Computed values

RPBE gives ZnS (P63mc) (wurtzite structure, in tension along [10-10], other stresses relaxed) a true tensile stress at 1% strain of 0.84 GPa, a true tensile stress at 2.5% strain of 2.07 GPa, a true tensile stress at 5% strain of 4.07 GPa, a true tensile stress at 7.5% strain of 5.91 GPa, a true tensile stress at 10% strain of 7.42 GPa and a true tensile stress at 12.5% strain of 8.30 GPa.

HISS gives near-interface C_O in an a-Al2O3/a-In3GaZn2O8 stack (0.3 Å into the a-Al2O3 from interface 1) (remark: one site in one model; a metastable level in HSE06; the same calculation in HSE06 missed its lab check) a -1/-2 trap level above the valence band edge of amorphous In3GaZn2O8 of 2.58 eV.